Simulation summary

| crystal | space group | experiment | method | result |
|---|---|---|---|---|
| KSrMnO4 | #19 | - | r2SCAN+U | volume 15 Å³/atom |
| InGa2Sn2 | #127 | - | DFT-r2SCAN | electrons per atom (filled shells, In 5s) 1.5; band centre from the Fermi level (filled shells, In 5s) -4.21 eV; electrons per atom (filled shells, In 5p) 1.5; band centre from the Fermi level (filled shells, In 5p) -3.56 eV; electrons per atom (filled shells, Ga 4s) 1.4; band centre from the Fermi level (filled shells, Ga 4s) -5.39 eV |
| As3P | Cmcm | - | DFT-r2SCAN | colour CIELAB (L*) 80; colour CIELAB (a*) -1; colour CIELAB (b*) -2; colour CIELAB (C*) 2 |
| MgGa | #88 | - | DFT-r2SCAN | resistivity times mean free path along worst axis 24.4 ×10⁻¹⁶ Ω m² |
| FeNiB2 | #38 | - | DFT-r2SCAN | resistivity times mean free path along worst axis 24.7 ×10⁻¹⁶ Ω m² |
| Ti4AsN2 | #63 | - | DFT-r2SCAN | unscreened plasma energy of free electrons 2.90 eV; least unscreened plasma energy over polarisations 1.94 eV; lowest plasmon 20.11 eV; plasmonic quality −ε1/ε2 at 633 nm 0.18; sunlight absorbed by an opaque piece 41 %; daylight through a 10 nm film 24 % |
| NiCo2Se4 | #227 | - | DFT-r2SCAN | electrons per atom (filled shells, Ni 3d) 8.8; band centre from the Fermi level (filled shells, Ni 3d) -1.74 eV; electrons per atom (filled shells, Co 3d) 7.8; band centre from the Fermi level (filled shells, Co 3d) -1.79 eV; electrons per atom (filled shells, Se 4p) 4.4; band centre from the Fermi level (filled shells, Se 4p) -4.05 eV |
| Ba4CaMn2O9 | #150 | - | r2SCAN+U | electron mass (in the ab plane) 14 m_e; electron mass (along c) 9.3 m_e |
| Ta2Pd9Te | #123 | - | DFT-r2SCAN | mean Bader charge (Ta) 1.63 e; mean Bader charge (Pd) -0.36 e; mean Bader charge (Te) -0.01 e |
| Sr3Pd4Si4 | #71 | - | DFT-r2SCAN | elastic constant (C44) 39.5 GPa; elastic constant (C55) 42.7 GPa; elastic constant (C66) 34.2 GPa |
| ZnIn2S4 | I-42m | ZnIn2S4 (phase not stated): band gap 2.2 eV | DFT-HSE06 | calculated band gap 2.5 eV |
| KTlIn2Cl8 | I-4 | - | r2SCAN+rVV10 shifted to the HSE06 gap | refractive index at 589 nm (across c) 1.82; refractive index at 589 nm (along c) 1.81 |
| YMgRh2 | #225 | - | DFT-r2SCAN | volume 17 Å³/atom |
| HfTi2Ni3PdAs4 | Pm | - | DFT-r2SCAN | states at Fermi level with spin-orbit coupling 0.15 per eV per atom |
| LaCu6Si2 | #123 | - | DFT-r2SCAN | calculated band gap 0.0 eV |
| Co5Pt | #65 | - | DFT-r2SCAN | nearest neighbours (Co–Co) 2.46 Å; nearest neighbours (Co–Pt) 2.55 Å |